Within PET-OMat-S (machine-learned potential), MoSn3S8 (space group R-3m) (remark: not the ground state; without LO-TO splitting) is found to have a top optical phonon of 300 cm-1.

Within MACE-MPA-0 (machine-learned potential), HfGeSi2O8 (space group I-4m2, tetragonal) (remark: without LO-TO splitting) is found to have a top optical phonon of 1053 cm-1.